Calculated properties

| Crystal | Space group | Case | Functional | Volume per atom [Å³ per atom] |
|---|---|---|---|---|
| BaSnN3 | Pm-3m | at 1.5 gigapascals | r²SCAN | 15.3 |